According to DFT (r2SCAN), Pb2Zr3O8 (C2/m) (on the lattice of Ca2Zr3O8) has a calculated minimum vertical band gap of 3.314 eV.